Calculated properties

α-phase Al2O3(0001) surface after hydroxylation, with an areal density of bridging OH of 15.3 nm⁻², reaction O-H* + (O)2HfCl2* → (O)3HfCl* + HCl (later ligand exchange; following O-H* + HfCl4 → O-HfCl3* + HCl and then O-H* + O-HfCl3* → (O)2HfCl2* + HCl; the grafted Hf is bonded to two O and one OH of the surface), 1.37 nm² cell by r²SCAN+rVV10 (remark: this method missed its lab check on barriers; a lower path may exist; may be largely strain; the saddle may be that of another motion) -> activation barrier 2.03 eV, Ea,rev (from an intermediate) 0.08 eV
β-Si3N4(0001) surface terminated with 6.0 NH2 and 6.0 NH per nm², band of the bend of NH bonded to two Si (the higher in wavenumber of 2 such; one mode per cell) at the reacting site before the step N-MoF5* + NH3 → N-MoF4(NH2)* + HF (earlier: MoF6 binds at N-H and loses F as HF; one surface proton had also moved), 1.5 nm² cell by r²SCAN+rVV10 (remark: such values missed their lab check in r2SCAN+rVV10) -> harmonic frequency 1227 1/cm, harmonic vibrational frequency upon H-to-D isotopic substitution 1026 1/cm
La2O3 glass, reaction La-O + CH3OH → La-OCH3 + H-O of one molecule with one La-O bond, at one 2.48 Å bond picked as typical, with the attacked La bonded to 7 O, and the leaving O to 4 La at angles of 93°, 98° and 103° to the bond by r²SCAN on r²SCAN+rVV10 geometries (remark: the same calculation in r2SCAN+rVV10 missed its lab check on reaction energies; a learned potential made the glass; other bonds change too; the search is unsure in glasses with a metal; the molecule falls apart with no barrier; the attacked bond doesn't fully break) -> ΔEr with respect to the isolated gas molecule and the empty glass host (exothermic if < 0) 0.74 eV
the reaction (Cp)* → cyclo[CCHCHCHCH]* + H* on Si-terminated PtSi(011) (axes b < a < c) precovered with 15.8 Si per nm², 1.58 nm² cell by RPBE//rev-vdW-DF2 (remark: not checked against measurements; the surface itself rearranges; the layer rearranges into a higher form than its reference, and a lower one may exist; an adsorbed state may be short-lived; the layer rearranges into a lower form than its reference; the search may have missed a lower arrangement of the layer) -> energy change of the surface reaction, each species adsorbed on its own -0.15 eV
bare Co(0001), ordered monolayer of the alkyne C12H5F17 (R-C≡CH → RCC* + ½ H2, R = 1H,1H,2H,2H-perfluorodecyl), 3.81 molecules per nm², 2 per cell by optB88-vdW on rev-vdW-DF2 geometries (remark: not checked against measurements; noisy by about 0.05 eV) -> work function Φ of the uncoated substrate 5.24 eV
hydroxylated α-cristobalite SiO2(101) (single silanols, 4.9 OH/nm²), reaction O-Si(NMe2)3* + NH3 → O-Si(NH2)(NMe2)2* + HNMe2 (co-reactant's ligand exchange; following O-H* + Si(NMe2)4 → O-Si(NMe2)3* + HNMe2; the grafted Si is bonded to one O of the surface), 1.63 nm² cell by r²SCAN+rVV10 -> lower bound on the imaginary frequency of the transition state 215 1/cm
Ge(100)-2×1 saturated with one OH and one H per dimer (OH groups aligned on one side of the row), band of the rock of CH3 bonded to N (mixed with the N-C stretch of CH2 bonded to C and N; rock of CH3 bonded to C; the higher in wavenumber of 2 such; 3 modes per cell) at the reacting site after the step O-H* + Hf(NEtMe)4 → O-Hf(NEtMe)3* + HNEtMe, 1.3 nm² cell by r²SCAN+rVV10 (remark: the product may have lower forms) -> harmonic wave number of the lowest-energy mode in the band 1230 1/cm, position of the band's highest-lying mode in the harmonic approximation 1255 1/cm
reaction of adsorbed MoO2Br2 with adsorbed SiH3 to adsorbed MoO2Br and adsorbed SiH3Br on Mo/Si-terminated tetragonal MoSi2(110) by optB88-vdW//rev-vdW-DF2 (remark: the same calculation in rev-vdW-DF2 missed its lab check; close to its periodic image, so may depend on the cell's size) -> activation barrier from reactants adsorbed at infinite separation 0.68 eV
Mn 4-atom cluster supported on TiN(111) with a complete F layer occupying the next layer of N sites, lowest form found, unreacted with the surface by PBEsol (remark: the same calculation in r2SCAN+rVV10 missed its lab check; rests on an intact structure that is metastable against reacting with the surface; an idealized termination) -> energy gain per atom on clustering of isolated adatoms (positive if clustering is favourable) 1.45 eV, binding energy of one atom to the rest of the adsorbed cluster, relative to an isolated adatom (positive if bound) 2.45 eV, per-atom atomisation energy of the adsorbed cluster into gas-phase atoms, leaving the clean slab 1.56 eV, fragmentation energy into adsorbed clusters of 2 and 2 atoms 3.28 eV
wurtzite ZnO [P63mc], Cu on Zn's site next to N on O's site, charge -1, spin 1/2, about C3v symmetry, nucleus: Cu with 1 N at 1.87 Å and 3 O at 2.04 Å, part of the defect and with the most spin by r²SCAN on HSE06 geometries (remark: not checked against measurements) -> ⁶³Cu quadrupole coupling constant CQ -96.5 MHz
out-diffusion of oxygen at the stepped (211) surface of iridium, the most weakly bound atom of an adsorbed layer of 5.5 O atoms/nm² (4 per cell), with the others left on the surface, from its most stable site up to 2.15 Å deep to that on the surface by BEEF-vdW + harmonic transition-state theory on rescaled rev-vdW-DF2 geometries and vibrations (remark: not checked against measurements; the highest saddle may be that of a move along the surface; rough, as the saddle is mainly a motion of other atoms; the saddle leads to a state with a displaced host atom) -> common logarithm of the first-order rate constant (s⁻¹) at 200 °C 13.0, common logarithm of the first-order rate constant (s⁻¹) at 300 °C 13.1, common logarithm of the first-order rate constant (s⁻¹) at 400 °C 13.1
Ru in place of one Si atom 5.4 Å below the Sc-terminated ScSi(010) surface, axes c < a < b by r²SCAN+rVV10 on rescaled rev-vdW-DF2 geometries (remark: the same calculation in rev-vdW-DF2 missed its lab check on pure metals; run without spin, though it may be magnetic) -> E_f(Ru_Si) with respect to solid Ru and Si 1.38 eV